Computed values

Compound, Case, Method, Remark, Result
a-InGaZnO4 (cooling rate 270 K/ps), "O atom (bonded to 3 In and 1 Ga; 2.74 Å from the defect) at an O vacancy holding one H (charge +1; as H on metal; the missing O was bonded to 2 In and 1 Ga; nearest metals Ga at 1.9 Å, In at 2.1 Å, In at 2.5 Å, Ga at 3.5 Å and In at 3.5 Å)", HSE06 on r2SCAN geometries, such values missed their lab check; a learned potential made the glass, C_Q (e²qQ/h) of ¹⁷O 3.35 MHz
"methylated amorphous SiO2 (a model of SiOCH), with 2.8 Si-CH3 and 1.4 OH per nm²", "tetrakis(dimethylamido)zirconium adsorbed, 1.45 nm² cell", transition-state theory on ωB97M-V//r2SCAN+rVV10, not checked against measurements; one patch of a glass that a learned potential made; the slab may have a lower form, "Arrhenius activation energy of molecular desorption at 250 °C 1.24 eV; 150 °C rate constant for desorption as the intact molecule, as log10(k/s⁻¹) 7.5; 250 °C rate constant for desorption as the intact molecule, as log10(k/s⁻¹) 10.4; 350 °C rate constant for desorption as the intact molecule, as log10(k/s⁻¹) 12.3"